When the gas-phase reaction GeCl3(NHEt) → GeHCl3 + HN=CHMe is calculated with PBE0-D3(BJ), the transition-state imaginary wavenumber (magnitude) is 752 cm^-1, the breaking C-H bond length in the transition state is 1.816 Å, the breaking Ge-N bond length in the transition state is 1.938 Å and the d(Ge-H) of the forming bond in the transition state is 1.691 Å.
We ran PBE0-D3(BJ) on the gas-phase reaction Ti(N(CH3)2)4 → TiH(N(CH3)2)3 + CH3NCH2 and found that its ν$_{imag}$ of the transition state (magnitude) is 85 cm^-1, its C-H bond length in the transition state (breaking bond) is 2.106 Å, its Ti-N bond length in the transition state (breaking bond) is 2.59 Å and its Ti–H distance in the transition state, forming bond is 1.776 Å.
When the gas-phase reaction Al(iPr-amd)Cl2 → Al(CH3)Cl2 + CH3CH(CH3)NCNCH(CH3)CH3 (iPr-amd: N,N'-diisopropylacetamidinate) is calculated with PBE0-D3(BJ) (remark: a bond opens before this saddle, over an unknown barrier), the ν$_{imag}$ of the transition state (magnitude) is 421 cm^-1, the C–C distance at the transition state (breaking bond) is 2.078 Å, the Al-N bond length in the transition state (breaking bond) is 1.834 Å and the Al–C distance in the transition state, forming bond is 2.072 Å.
When the gas-phase reaction Hf(OiPr)4 → HfH(OiPr)3 + Me2CO is calculated with PBE0-D3(BJ), the transition-state imaginary wavenumber (magnitude) is 99 cm^-1, the breaking C-H bond length in the transition state is 2.170 Å, the breaking Hf-O bond length in the transition state is 2.325 Å and the d(Hf-H) of the forming bond in the transition state is 1.913 Å.
When the gas-phase reaction SnCl3(NMe2) → SnHCl3 + MeN=CH2 is calculated with PBE0-D3(BJ), the transition-state imaginary wavenumber (magnitude) is 944 cm^-1, the breaking C-H bond length in the transition state is 1.744 Å, the breaking Sn-N bond length in the transition state is 2.149 Å and the d(Sn-H) of the forming bond in the transition state is 1.920 Å.
When the gas-phase reaction Ni(EtCp)2 + H2O → Ni(EtCp)(OH) + EtCpH is calculated with PBE0-D3(BJ), the transition-state imaginary wavenumber (magnitude) is 764 cm^-1, the breaking O-H bond length in the transition state is 1.400 Å, the breaking Ni-C bond length in the transition state is 3.186 Å, the d(C-H) of the forming bond in the transition state is 1.261 Å and the d(Ni-O) of the forming bond in the transition state is 1.910 Å.
We ran PBE0-D3(BJ) on the gas-phase reaction ZrCl3(OtBu) → ZrCl3(OH) + Me2C=CH2 and found that its transition-state imaginary wavenumber (magnitude) is 583 cm^-1, its breaking C-H bond length in the transition state is 1.161 Å, its breaking O-C bond length in the transition state is 2.524 Å and its d(O-H) of the forming bond in the transition state is 1.699 Å.
When the gas-phase reaction WO2(OiPr)2 → WO2H(OiPr) + Me2CO is calculated with PBE0-D3(BJ), the transition-state imaginary wavenumber (magnitude) is 187 cm^-1, the breaking C-H bond length in the transition state is 1.947 Å, the breaking W-O bond length in the transition state is 2.219 Å and the d(W-H) of the forming bond in the transition state is 1.776 Å.
When the gas-phase reaction IrCl(PF3)2 + H2 → IrH(PF3)2 + HCl is calculated with PBE0-D3(BJ), the transition-state imaginary wavenumber (magnitude) is 518 cm^-1, the H-H distance of the breaking bond at the TS is 1.771 Å, the breaking Ir-Cl bond length in the transition state is 2.473 Å, the d(Cl-H) of the forming bond in the transition state is 1.318 Å and the d(Ir-H) of the forming bond in the transition state is 1.661 Å.
When the gas-phase reaction Mg(NEt2)2 → MgH(NEt2) + EtN=CHMe is calculated with PBE0-D3(BJ), the transition-state imaginary wavenumber (magnitude) is 496 cm^-1, the breaking C-H bond length in the transition state is 1.834 Å, the breaking Mg-N bond length in the transition state is 2.095 Å and the d(Mg-H) of the forming bond in the transition state is 1.811 Å.
When the gas-phase reaction Zr(OiPr)4 + H2S → Zr(OiPr)3(SH) + iPrOH is calculated with PBE0-D3(BJ), the transition-state imaginary wavenumber (magnitude) is 784 cm^-1, the breaking S-H bond length in the transition state is 1.556 Å, the breaking Zr-O bond length in the transition state is 2.093 Å, the d(O-H) of the forming bond in the transition state is 1.299 Å and the d(Zr-S) of the forming bond in the transition state is 2.943 Å.
When the gas-phase reaction Ti(OtBu)4 + NH3 → Ti(NH2)(OtBu)3 + tBuOH is calculated with PBE0-D3(BJ), the transition-state imaginary wavenumber (magnitude) is 922 cm^-1, the breaking N-H bond length in the transition state is 1.315 Å, the breaking Ti-O bond length in the transition state is 2.174 Å, the d(O-H) of the forming bond in the transition state is 1.162 Å and the d(Ti-N) of the forming bond in the transition state is 2.118 Å.
When the gas-phase reaction SiH3Br → SiH2 + HBr is calculated with ωB97M-V, the ν$_{imag}$ of the transition state (magnitude) is 258 cm^-1, the Si-Br bond length in the transition state (breaking bond) is 2.816 Å, the Si-H bond length in the transition state (breaking bond) is 1.956 Å and the Br–H distance in the transition state, forming bond is 1.498 Å.
When the gas-phase reaction TeH(OEt) → Te + EtOH is calculated with PBE0-D3(BJ), the transition-state imaginary wavenumber (magnitude) is 1486 cm^-1, the breaking Te-H bond length in the transition state is 1.753 Å, the breaking Te-O bond length in the transition state is 2.144 Å and the d(O-H) of the forming bond in the transition state is 1.393 Å.
When the gas-phase reaction AgEt → AgH + C2H4 is calculated with PBE0-D3(BJ), the transition-state imaginary wavenumber (magnitude) is 1341 cm^-1, the breaking C-H bond length in the transition state is 1.654 Å, the breaking Ag-C bond length in the transition state is 2.241 Å and the d(Ag-H) of the forming bond in the transition state is 1.830 Å.
When the gas-phase reaction Sb(NiPr2)3 → Sb(NHiPr)(NiPr2)2 + propene is calculated with PBE0-D3(BJ), the transition-state imaginary wavenumber (magnitude) is 966 cm^-1, the breaking C-H bond length in the transition state is 1.690 Å, the breaking N-C bond length in the transition state is 1.561 Å and the d(N-H) of the forming bond in the transition state is 1.138 Å.